{"compound": "NaCl-type MgSe", "system": "ε_[001] = +1.2%, uniaxial", "method": "r2SCAN+D3(BJ)", "volume [Å³ per atom]": 20.2}
{"compound": "Ba₂H₂O₂ClBr", "space_group": "P3m1", "system": "same cell size and shape as Sr₂H₂O₂ClBr", "method": "HSE06 hybrid DFT", "mean distance to the nearest neighbour [Å]": 1.812, "mean distance from the Ba site to its 3 nearest neighbours [Å]": 2.539}
{"compound": "Li₄Cs₂AsSb", "space_group": "Pmm2", "method": "HSE06 hybrid DFT", "remark": "without LO-TO splitting", "highest zone-center phonon [cm⁻¹]": 436}
{"compound": "Zn₂CaCs₂Se₃S", "space_group": "Cm", "method": "PBEsol+D3(BJ)", "remark": "doubtful: it includes the strain energy of another functional's geometry", "formation energy [eV per atom]": -1.23}